Calculated properties

r2SCAN run on Ru2Pa in Cmmm, #65 finished: density ρ = 13.74 g cm⁻³, ΔE vs. competing phases = 42 meV atom⁻¹, cohesion energy = 6.76 eV per atom, electronic DOS g(EF) = 0.91 per eV per atom
r2SCAN run on chalcopyrite magnesium germanium diphosphide finished: direction-averaged CLTE at room temperature (full QHA with r2SCAN) = 4.8 ppm/°C, degree of cancellation of the positive thermal expansivity contribution by negative-γ phonon modes at room temperature (r2SCAN meta-GGA) = 23 %, lowest linear thermal expansion coefficient in any direction at room temperature (r2SCAN) = 0.3 ppm/°C, r2SCAN linear thermal expansion coefficient (LTEC) along the direction of maximum expansion at room temperature = 6.9 ppm/°C
derived from AMSET without the carriers' screening of phonons (r2SCAN's bands fitted to HSE06's, with spin-orbit coupling), and from the phonons' Boltzmann equation (r2SCAN+U) run on LiNbO3-type ZnTiO3 in R3c finished: p-type zT_max at room temperature using the computed κ_lat = 0.0308
r2SCAN run on InAu2Y2 in P4/mbm, #127, (201) facet finished: electron work function = 3.47 eV